{"compound": "monoclinic ZrO2", "system": "chlorine substituting for oxygen, charge +1, on the O site with 3 Zr at 2.05 to 2.16 Å", "method": "r2SCAN meta-GGA", "remark": "such values missed their lab check", "initial-state O 1s core-level binding energy shift relative to the pristine crystal for an atom 4.4 Å from the defect center [eV]": 0.50, "initial-state O 1s core-level binding energy shift relative to the pristine crystal for an atom 4.5 Å from the defect center [eV]": 0.32}
{"compound": "monoclinic HfO2", "system": "boron interstitial defect, charge +1", "method": "r2SCAN meta-GGA", "remark": "such values missed their lab check", "initial-state chemical shift of the O 1s binding energy with respect to the defect-free host, averaged over 2 atoms located 1.4 Å from the center of the defect [eV]": 1.70, "initial-state O 1s core-level binding energy shift relative to the pristine crystal for an atom 2.5 Å from the defect center [eV]": 0.05, "initial-state O 1s ΔBE referenced to the defect-free host (1 atom, distance to defect center 2.6 Å, algebraic minimum over 2 nonequivalent sites at that distance) [eV]": 0.10, "O 1s BE shift vs. defect-free bulk in the initial-state approximation (single atom 2.6 Å from the defect centre, higher-valued of 2 environments at this distance) [eV]": 0.35, "initial-state O 1s core-level binding energy shift relative to the pristine crystal for an atom 2.7 Å from the defect center [eV]": 0.19, "initial-state O 1s core-level binding energy shift relative to the pristine crystal for an atom 2.9 Å from the defect center [eV]": 0.05}
{"compound": "monoclinic Ga2O3", "system": "silicon substituting for gallium paired with carbon substituting for oxygen, charge -1, on the O site with 4 Ga at 1.87 to 2.07 Å and the Ga site with 4 O at 1.84 to 1.87 Å", "method": "r2SCAN meta-GGA", "remark": "such values missed their lab check", "initial-state chemical shift of the O 1s binding energy with respect to the defect-free host, averaged over 2 atoms located 2.2 Å from the center of the defect [eV]": 0.13, "initial-state O 1s core-level binding energy shift relative to the pristine crystal for an atom 2.3 Å from the defect center [eV]": -0.02, "mean O 1s BE shift vs. defect-free bulk in the initial-state approximation (2 atoms 3.1 Å from the defect centre, lower-valued of 2 groups at this distance) [eV]": -0.66, "oxygen 1s initial-state chemical shift in binding energy, referenced to the perfect lattice and averaged over the 2 atoms in the higher-valued of 2 distinct sets lying 3.1 Å from the centre of the defect [eV]": -0.60, "mean O 1s BE shift vs. defect-free bulk in the initial-state approximation (2 atoms 3.5 Å from the defect centre, lower-valued of 2 groups at this distance) [eV]": -0.95, "O 1s BE shift vs. defect-free bulk in the initial-state approximation (single atom 3.5 Å from the defect centre, higher-valued of 2 environments at this distance) [eV]": -0.84}
{"compound": "alpha-quartz SiO2", "space_group": "P3221", "system": "N on O's site next to S on O's site, charge -1", "method": "r2SCAN meta-GGA", "remark": "such values missed their lab check", "O 1s BE shift vs. defect-free bulk in the initial-state approximation (single atom 3.8 Å from the defect centre, higher-valued of 2 environments at this distance) [eV]": -0.70, "initial-state O 1s core-level binding energy shift relative to the pristine crystal for an atom 3.9 Å from the defect center [eV]": -1.27, "initial-state O 1s core-level binding energy shift relative to the pristine crystal for an atom 4.2 Å from the defect center [eV]": -1.28, "initial-state O 1s core-level binding energy shift relative to the pristine crystal for an atom 4.4 Å from the defect center [eV]": -0.62, "initial-state O 1s core-level binding energy shift relative to the pristine crystal for an atom 4.6 Å from the defect center [eV]": -0.62}